When hexagonal SrAg2Al3 (space group No. 191) is calculated with PET-OMat-S (machine-learned potential), the lowest zone-center optical phonon frequency (negative if imaginary) is 87.34 1/cm.
We ran PBEsol on rhombohedral CdGeCl6 (space group No. 148) and found that its cell volume per atom is 22.6 Å^3/atom.
When rhombohedral Sb2Se2Te (space group No. 160) is calculated with B1WC, the calculated bandgap is 0.86 eV.
When hexagonal Hf3Co2Li3 (space group No. 189) is calculated with PBEsol, the cell volume per atom is 16.3 Å^3/atom.